formula  space group  theory  result
orthorhombic Fe2 O8 V3  Cmc21  r2SCAN+U  DOS effective mass m_d* of the conduction band 18 m_0; conduction band effective density of states N_c at 300 K 1.9e+21 cm⁻³; gap to the next-higher conduction band in the same spin channel 0.00 eV; hole effective mass 8.3 m_0; hole density-of-states effective mass 7.6 m_0; VB effective density of states at 300 K 5.3e+20 cm⁻³
rhombohedral Gd1 Se2 Tl1  R-3m  r2SCAN+rVV10  DOS effective mass m_d* of the conduction band 2.8 m_0; conduction band effective density of states N_c at 300 K 1.1e+20 cm⁻³; gap to the next-higher conduction band in the same spin channel 0.03 eV; hole effective mass 0.32 m_0; hole density-of-states effective mass 0.35 m_0; VB effective density of states at 300 K 5.1e+18 cm⁻³
monoclinic Mg1 O32 Si16  P2/m  DFT (r2SCAN)  DOS effective mass m_d* of the conduction band 1.4 m_0; conduction band effective density of states N_c at 300 K 4.3e+19 cm⁻³; E_CB2 − E_CB1 0.22 eV; hole effective mass 23 m_0; hole density-of-states effective mass 9.3 m_0; VB effective density of states at 300 K 7.1e+20 cm⁻³
CsCeMnTe3  Cmcm  r2SCAN+rVV10  DOS effective mass m_d* of the conduction band 16 m_0; conduction band effective density of states N_c at 300 K 1.6e+21 cm⁻³; gap to the next-higher conduction band in the same spin channel 0.00 eV; hole density-of-states effective mass 27 m_0; VB effective density of states at 300 K 3.5e+21 cm⁻³; valence-band separation E_v1 − E_v2 within the VBM spin channel 0.00 eV
C20H20N2O6  P-1  r2SCAN+rVV10  DOS effective mass m_d* of the conduction band 3.8 m_0; conduction band effective density of states N_c at 300 K 1.9e+20 cm⁻³; E_CB2 − E_CB1 0.65 eV; hole effective mass 5.5 m_0; hole density-of-states effective mass 5.6 m_0; VB effective density of states at 300 K 3.3e+20 cm⁻³
triclinic C21H24O11  P1  r2SCAN+rVV10  DOS effective mass m_d* of the conduction band 13 m_0; conduction band effective density of states N_c at 300 K 1.2e+21 cm⁻³; E_CB2 − E_CB1 1.18 eV; hole density-of-states effective mass 23 m_0; VB effective density of states at 300 K 2.8e+21 cm⁻³; valence-band separation E_v1 − E_v2 0.06 eV
triclinic Fe2 Mo3 Na1 O12  P-1  r2SCAN+U  DOS effective mass m_d* of the conduction band 7.6 m_0; conduction band effective density of states N_c at 300 K 5.3e+20 cm⁻³; gap to the next-higher conduction band in the same spin channel 0.00 eV; hole density-of-states effective mass 11 m_0; VB effective density of states at 300 K 9.8e+20 cm⁻³; valence-band separation E_v1 − E_v2 within the VBM spin channel 0.03 eV
cubic Al1 Ca3 Fe1 O12 Si3  Ia-3  r2SCAN+U  DOS effective mass m_d* of the conduction band 32 m_0; conduction band effective density of states N_c at 300 K 4.5e+21 cm⁻³; gap to the next-higher conduction band in the same spin channel 0.00 eV; hole effective mass 20 m_0; hole density-of-states effective mass 15 m_0; VB effective density of states at 300 K 1.5e+21 cm⁻³
monoclinic Ba1 O6 V2  C2/m  DFT (r2SCAN)  DOS effective mass m_d* of the conduction band 7.7 m_0; conduction band effective density of states N_c at 300 K 5.4e+20 cm⁻³; E_CB2 − E_CB1 0.11 eV; hole effective mass 1.8 m_0; hole density-of-states effective mass 3.5 m_0; VB effective density of states at 300 K 1.6e+20 cm⁻³
rhombohedral Cl9 S1 Sb1  R-3m  r2SCAN+rVV10  DOS effective mass m_d* of the conduction band 4.8 m_0; conduction band effective density of states N_c at 300 K 2.6e+20 cm⁻³; E_CB2 − E_CB1 0.22 eV; hole effective mass 8.0 m_0; hole density-of-states effective mass 6.4 m_0; VB effective density of states at 300 K 4e+20 cm⁻³
orthorhombic F6 Fe1 Na1 Sr1  P212121  r2SCAN+U  DOS effective mass m_d* of the conduction band 39 m_0; conduction band effective density of states N_c at 300 K 6.2e+21 cm⁻³; gap to the next-higher conduction band in the same spin channel 0.00 eV; energy distance to the bottom of the conduction band of opposite spin 2.76 eV; hole effective mass 33 m_0; hole density-of-states effective mass 15 m_0
rhombohedral O2 Pd1  R-3m  r2SCAN+rVV10  DOS effective mass m_d* of the conduction band 2.9 m_0; conduction band effective density of states N_c at 300 K 1.3e+20 cm⁻³; E_CB2 − E_CB1 1.21 eV; hole effective mass 4.5 m_0; hole density-of-states effective mass 15 m_0; VB effective density of states at 300 K 1.5e+21 cm⁻³
rhombohedral C2 Mn1 O6 Zn1  R-3  r2SCAN+U  DOS effective mass m_d* of the conduction band 1.6 m_0; conduction band effective density of states N_c at 300 K 5.3e+19 cm⁻³; gap to the next-higher conduction band in the same spin channel 0.36 eV; hole effective mass 6.2 m_0; hole density-of-states effective mass 12 m_0; VB effective density of states at 300 K 1e+21 cm⁻³
orthorhombic Li1 Mo1 O4 Si1  Cmcm  r2SCAN+U  DOS effective mass m_d* of the conduction band 1.5 m_0; conduction band effective density of states N_c at 300 K 4.8e+19 cm⁻³; gap to the next-higher conduction band in the same spin channel 0.00 eV; hole effective mass 3.7 m_0; hole density-of-states effective mass 3.7 m_0; VB effective density of states at 300 K 1.8e+20 cm⁻³
monoclinic P2 S7  P21/c  r2SCAN+rVV10  DOS effective mass m_d* of the conduction band 2.8 m_0; conduction band effective density of states N_c at 300 K 1.2e+20 cm⁻³; E_CB2 − E_CB1 0.00 eV; hole effective mass 1.8 m_0; hole density-of-states effective mass 2.8 m_0; VB effective density of states at 300 K 1.2e+20 cm⁻³
monoclinic Cl9 Na2 Nb3  C2/m  DFT (r2SCAN)  DOS effective mass m_d* of the conduction band 7.7 m_0; conduction band effective density of states N_c at 300 K 5.3e+20 cm⁻³; E_CB2 − E_CB1 0.00 eV; hole effective mass 6.3 m_0; hole density-of-states effective mass 6.3 m_0; VB effective density of states at 300 K 4e+20 cm⁻³
orthorhombic F1 H3 O1  Pnma  r2SCAN+rVV10  DOS effective mass m_d* of the conduction band 0.54 m_0; conduction band effective density of states N_c at 300 K 9.9e+18 cm⁻³; E_CB2 − E_CB1 3.85 eV; hole effective mass 5.7 m_0; hole density-of-states effective mass 8.6 m_0; VB effective density of states at 300 K 6.3e+20 cm⁻³
trigonal F6 K2 Sn1  P-3m1  DFT (r2SCAN)  DOS effective mass m_d* of the conduction band 0.70 m_0; conduction band effective density of states N_c at 300 K 1.5e+19 cm⁻³; E_CB2 − E_CB1 4.41 eV; hole effective mass 11 m_0; hole density-of-states effective mass 27 m_0; VB effective density of states at 300 K 3.4e+21 cm⁻³
monoclinic Ca1 N3 W1  C2/m  DFT (r2SCAN)  DOS effective mass m_d* of the conduction band 1.8 m_0; conduction band effective density of states N_c at 300 K 5.8e+19 cm⁻³; E_CB2 − E_CB1 1.50 eV; hole effective mass 1.2 m_0; hole density-of-states effective mass 2.9 m_0; VB effective density of states at 300 K 1.2e+20 cm⁻³
Cs2Se2S  Cmc21  r2SCAN+rVV10  DOS effective mass m_d* of the conduction band 0.87 m_0; conduction band effective density of states N_c at 300 K 2e+19 cm⁻³; E_CB2 − E_CB1 0.98 eV; hole effective mass 5.5 m_0; hole density-of-states effective mass 7.9 m_0; VB effective density of states at 300 K 5.6e+20 cm⁻³
monoclinic C10H8CdCl2N2  C2/c  r2SCAN+rVV10  DOS effective mass m_d* of the conduction band 4.8 m_0; conduction band effective density of states N_c at 300 K 2.6e+20 cm⁻³; E_CB2 − E_CB1 0.40 eV; hole effective mass 2.7 m_0; hole density-of-states effective mass 5.6 m_0; VB effective density of states at 300 K 3.3e+20 cm⁻³
triclinic C12H24Ca2CoN6O24  P-1  r2SCAN+U+rVV10  DOS effective mass m_d* of the conduction band 10 m_0; conduction band effective density of states N_c at 300 K 8.3e+20 cm⁻³; gap to the next-higher conduction band in the same spin channel 0.07 eV; energy distance to the bottom of the conduction band of opposite spin 0.02 eV; hole density-of-states effective mass 8.8 m_0; VB effective density of states at 300 K 6.5e+20 cm⁻³
monoclinic Cu1 F4 K1  P21/c  DFT (r2SCAN)  DOS effective mass m_d* of the conduction band 14 m_0; conduction band effective density of states N_c at 300 K 1.3e+21 cm⁻³; E_CB2 − E_CB1 0.00 eV; hole effective mass 2.4 m_0; hole density-of-states effective mass 8.9 m_0; VB effective density of states at 300 K 6.7e+20 cm⁻³
Hg2OsCl8  C2/m  r2SCAN+rVV10  DOS effective mass m_d* of the conduction band 18 m_0; conduction band effective density of states N_c at 300 K 2e+21 cm⁻³; gap to the next-higher conduction band in the same spin channel 0.02 eV; hole effective mass 4.2 m_0; hole density-of-states effective mass 4.6 m_0; VB effective density of states at 300 K 2.4e+20 cm⁻³